First-principles data

Calculations on a (010) slab of indium(III) nitride (Pbam) with r2SCAN yield a γ_surf of 1.27 J m-2.
Calculations on a (011̄5) slab of Mg₆SnO₃ (P3̄m1) with r2SCAN yield a γ_surf of 0.62 J m-2.
With r2SCAN, we obtain for a (112) slab of Ca₂MgPd₂ (Immm) a γ_surf of 0.83 J m-2.
Calculations on the (001) surface of ScZr2Nb12 (I4/mmm) with r2SCAN yield a γ_surf of 1.15 J m-2.
Calculations on a (211) slab of Ru₃In₂Sb₅ (I4̄3m) with r²SCAN+rVV10 yield a γ_surf of 1.21 J m-2.
With r2SCAN, we obtain for a (101̄4) slab of SnBiPSe (R3m) a γ_surf of 0.32 J m-2.
Calculations on a (001) slab of CoSbTe (Pca2₁) (without spin polarization) with r2SCAN yield a γ_surf of 0.81 J m-2.
With r2SCAN, we obtain for a (403) slab of actinium(III) oxide (C2/m) a γ_surf of 0.85 J m-2.